First-principles data

PbSe (I4/m) by DFT-PBE -> density 6.06 g/cm³, energy above competing phases 95 meV/atom, cohesive energy 3.25 eV/atom [experiment: PbSe (Fm-3m): cohesive energy 523 kJ/mol (heats of formation); PbSe (cubic, Fm-3m): density 8.15 g/cm³]
Au3In (Pmmn) by DFT-r2SCAN -> density 15.91 g/cm³, cohesive energy 3.31 eV/atom, states at Fermi level 0.292 per eV per atom
Zr2OSe3 (P-3m1) by r2SCAN+rVV10 -> density 5.50 g/cm³, energy above competing phases 37 meV/atom, cohesive energy 5.91 eV/atom
Cs2TlVS4 (I-42m) by DFT-PBE -> density 3.96 g/cm³, energy above competing phases 31 meV/atom, cohesive energy 3.63 eV/atom